adsorbate-free rutile-type TiO$_2$(110), ordered monolayer of the thiol C12H23F3S (R-SH → RS* + H*, R = 12,12,12-trifluorododecyl, H* on a surface anion) by rev-vdW-DF2 (remark: this kind of calculation missed its lab check; sensitive to the slab's thickness; at one density or more, not every molecule is bonded to the surface; at one density or more, protons moved, so the layer isn't quite the equation's product) -> surface density that minimises the energy per adsorbed molecule (2.61, 3.49 and 3.92 compared) 2.61 molecules/nm²
SiH$_3$CH$_3$/iPr-amd-covered CoSi$_2$(111) (Si-terminated, 1.3 iPr-amd/nm²), 1.49 nm² cell, iPr-amd: N,N'-diisopropylacetamidinate by r2SCAN+rVV10//rev-vdW-DF2 (remark: the same calculation in rev-vdW-DF2 missed its lab check on clean surfaces; the clean surface's cell may differ in width) -> adsorption energy relative to that on the clean surface (positive = destabilized) 0.02 eV
added Rh atom in a-GeS$_2$, +3 charge state, Fermi level at the middle of the gap, averaged over supercells using the most stable site in each by r2SCAN+rVV10 on r2SCAN geometries (remark: not checked against measurements; a learned potential made the glass; the guest binds to a flaw of the glass in some cells; charge or spin leaves the guest in some cells; an electronic state is unsure; the glass settled further in some cells) -> E$_{sol}$ vs. bulk Rh 2.91 eV, solution energy relative to an isolated Rh atom -2.88 eV
the gas-phase ion-pair formation e⁻ + SeMe(NiPr2) → Se(NiPr2)⁺ + CH3⁻ + e⁻ by ωB97M-V//ωB97X-D3(BJ) (remark: not checked against measurements) -> E$_{th}$ (thermochemical, 0 K) 9.43 eV
reaction Ru(EtCp)(dmpd)* → Ru(dmpd)* + (EtCp)* on Ru(10-15) precovered with 5.9 CO per nm², 1.69 nm² cell, dmpd: 2,4-dimethylpentadienyl by RPBE//rev-vdW-DF2 (remark: no saddle was found on the path; the clean surface's value is doubtful; it binds differently on the clean surface; the top lies below the separated reactants or products) -> change in peak energy of the proposed reaction pathway from the clean surface, both referenced to the gas phase 1.83 eV
pristine (0001) facet of β-phase Si$_3$N$_4$, etch step NF3(g) → 3 F (each on 1 Si) + N (on 1 N), with the surface's Si-N parted, and Si-N and Si-N formed (NF3 breaking its N-F bond), cell area 1.50 nm² by r2SCAN+rVV10 (remark: the surface is metastable, as it has a lower form) -> HOMO level of the slab before the etch step (E$_{vac}$ = 0) -6.21 eV, LUMO level of the slab before the etch step (E$_{vac}$ = 0) -3.34 eV, Δμ$_z$ per cell (surface with adsorbed products − initial surface, z pointing out of the surface) -0.25 e Å
Cu(111) (clean surface), C atom (bonded to H and 2 C; one of 5 alike) of intact adsorbed aniline, adsorbate coverage of 1.14 per nm² by r2SCAN ΔSCF on r2SCAN+rVV10 geometries (remark: not checked against measurements) -> core-level C 1s binding-energy shift (relative to C bonded to H and 2 C in gaseous aniline, a mean over 5 such atoms, after adding the adsorbate-free surface's work function) -0.46 eV, initial-state part of the C 1s shift (relative to C bonded to H and 2 C in gaseous aniline, a mean over 5 such atoms, after adding the adsorbate-free surface's work function) 1.94 eV, final-state (screening) part of the C 1s shift (relative to C bonded to H and 2 C in gaseous aniline, a mean over 5 such atoms, after adding the adsorbate-free surface's work function) -2.40 eV
amorphous InGaZnO$_4$ with a low mass density of 5.24 g cm⁻³, O atom (bonded to 2 Ga and 1 Zn; 3.43 Å from the defect) at an O vacancy (charge +2; the missing O was bonded to 1 In and 2 Ga; nearest metals Ga at 2.0 Å, In at 2.6 Å, Zn at 2.8 Å, Ga at 2.8 Å and Ga at 3.2 Å) by r2SCAN (remark: not checked against measurements; a learned potential made the glass; includes a lasting rearrangement of the glass; without the cell's charged background, about 0.2 eV higher per unit of positive charge; with the core hole its sign may differ) -> initial-state O 1s core-level shift (CLS) from the mean O binding energy in the defect-free film -0.47 eV, O 1s BE shift (initial state only, same atom, defective minus pristine) 0.08 eV
gaseous Si(OMe)3(dmp), name: (3-dimethylaminopropyl)trimethoxysilane by binary-encounter-Bethe (BEB) theory on Hartree-Fock orbitals with an ωB97M-V threshold (remark: not checked against measurements) -> k$_{iz}$ (Maxwellian, T$_e$ = 2 eV) 6e-16 m³/s, k$_{iz}$ (Maxwellian, T$_e$ = 3 eV) 4.7e-15 m³/s, k$_{iz}$ (Maxwellian, T$_e$ = 5 eV) 3.3e-14 m³/s, k$_{iz}$ (Maxwellian, T$_e$ = 10 eV) 1.9e-13 m³/s
Q³ α-cristobalite SiO$_2$(101) surface (4.9 SiOH nm⁻²), band of the antisymmetric C-H stretch of CH3 bonded to N (the lower in wavenumber of 2 such; one mode per cell) at the reacting site after the step O-HfCl3* + MeNH2 → O-HfCl2(NHMe)* + HCl (earlier: HfCl4 binds at O-H and loses Cl as HCl), 1.6 nm² surface cell by rev-vdW-DF2 (remark: not checked against measurements; the product may have lower forms) -> absolute IR intensity A per cell (E-field perpendicular to the surface) 1.3 km/mol
La$_2$O$_3$(0001) (hexagonal, hydroxylated, 10.0 OH/nm²), O atom (in HO2; bonded to O, and to 3 La of the surface) of the adsorbed product of the step OH* + H2O2 → OOH* + H2O, adsorbate coverage of 0.83 per nm² by PBEsol ΔSCF on r2SCAN+rVV10 geometries (remark: its lab check passed, but had no case like this; one of several forms of this termination; the surface is metastable, as it has a lower form; the product may have lower forms; a little less sure, as it converged slowly) -> O 1s core-level binding energy (CLBE, from the surface's pre-adsorption vacuum level, aligned to one measured peak) 535.36 eV
Cu$_2$O(111) (clean surface), S atom (in CH3O3S; bonded to 3 O and C; accepting an H bond from O) of reacted MeSO3H (split into CH3O3S (on Cu) and H (on O)), adsorbate coverage of 0.81 per nm² by r2SCAN ΔSCF on r2SCAN+rVV10 geometries (remark: its lab check passed, but had no case like this; another termination may be more stable; the surface is metastable, as it has a lower form; includes a rearrangement of the slab; other products may be lower; less sure, as electrons probably drifted into a level that the hole pulls down) -> S 2p3/2 core-level binding energy (CLBE, from the surface's pre-adsorption vacuum level, aligned to one measured peak) 173.23 eV